Computed values

With PET-MAD-S 1.6 (machine-learned potential), we obtain for NaLiPo2Se2S2 [F222] an E_mix (ref. NaPoSeS and LiPoSeS, both I-4m2) of 1.386 meV per atom.
Calculations on NaLi3Po4Se4S4 [C222] with DFT-HSE06 (remark: doubtful: it includes the strain energy of another functional's geometry) yield an E_mix (ref. NaPoSeS and LiPoSeS, both I-4m2) of 0.626 meV per atom.